Simulation summary

Task: estimate the r2SCAN+rVV10 result for Zn/Sn co-doped zinc-blende GaN (12.5% Zn and 12.5% Sn, as fractions of cation sites) (stress-free, one quasi-random Ga36Zn6Sn6N48 cell).
Answer: effective coordination number of N 3.9 and average length of bonds to N 1.969 angstrom

Q: What does r2SCAN+rVV10 give for a surface O atom (bonded to 2 H and Si; donating an H bond to Br, donating an H bond to O; 0.1 Å below the adsorbate-free surface's top heavy atom) beside reacted HBr (split into Br (with no bond to the surface) and H (on O)) on Si(111), with one OH on each top Si atom (coverage 0.87 per nm²) (remark: an idealized termination; other products may be lower)?
A: The shortest O–H bond length is 0.99 angstrom, the maximum bond distance r_max(O–H) is 1.08 angstrom, the O–Si bond length is 1.78 angstrom, the length of the hydrogen bond donated to oxygen, measured between H and the acceptor is 1.95 angstrom and the length of the hydrogen bond donated to bromine, measured between H and the acceptor is 1.86 angstrom.

Q: What does PBEsol give for monolayer Pb2SeTe in the SnS structure, Pb and Se on top, Pb and Te at the bottom (in a form with no polar shift, on the polar form's lattice) (remark: not checked against measurements)?
A: The energy relative to the polar phase is 0.54 meV per 4-atom cell.

Q: What does optB86b-vdW on r2SCAN geometries give for Rh on C's site in ZrC in Fm-3m (rich limits set by the pure elements or spontaneous vacancies, ignoring other compounds) (remark: not checked against measurements)?
A: The heat of solution of bulk rhodium at the Zr-rich limit is 3.17 eV and the heat of solution of bulk rhodium at the C-rich limit is 4.36 eV.

Q: What does r2SCAN give for a Ga atom (bonded to 4 O; 3.29 Å from the defect) at an O vacancy with one H 4.2 Å away (charge -1; as H on metal; the missing O was bonded to 2 In, 1 Ga and 1 Zn; the metals nearest to the vacant site are In at 1.6 Å, In at 2.0 Å, Zn at 2.2 Å, Ga at 3.3 Å and Ga at 3.4 Å) in am-InGaZnO4 (remark: such values missed their lab check; a learned potential made the glass; metals trap two of the electrons, and in HSE06 such forms are almost never as stable as charge +1)?
A: The NQCC C_Q for Ga-71 is -11.7 MHz and the electric field gradient asymmetry parameter is 0.66.

Task: estimate the PBE0-D3(BJ)//ωB97X-D3(BJ) result for the gas-phase formation of CrH(O)2Cl and SiHCl3 from CrO2Cl2 and SiH2Cl2 via ligand exchange (remark: not checked against measurements; a species has a lower, rearranged form).
Answer: ΔH_rxn at 298 K -3.0 kJ/mol

Task: estimate the PBEsol result for the band of the Mg-O stretch of OH2 bonded to Mg (one mode per cell) at the reacting site before the step Mg-O-H* + Hf(NMe2)4 → Mg-O-Hf(NMe2)3* + HNMe2 (earlier: MgCp2 binds at O-H and loses Cp as CpH, then H2O replaces the grafted group's Cp with OH, releasing CpH) on hydroxylated α-cristobalite SiO2(101) (single silanols, 4.9 OH/nm²) (1.6 nm² cell) (remark: other bonds also changed, which the equation doesn't show).
Answer: average bond length for the stretching mode 1.995 angstrom

Q: What does detailed balance with unit sticking on optB88-vdW//rev-vdW-DF2 give for AlF3 adsorbed on the (10-11) facet of Ni2Al3 with Al as the terminating layer (remark: the same calculation in rev-vdW-DF2 missed its lab check on binding energies)?
A: The log₁₀ of the desorption rate coefficient in s⁻¹ at 200 °C is -11.2, the log₁₀ of the desorption rate coefficient in s⁻¹ at 300 °C is -6.4 and the log₁₀ of the desorption rate coefficient in s⁻¹ at 400 °C is -3.0.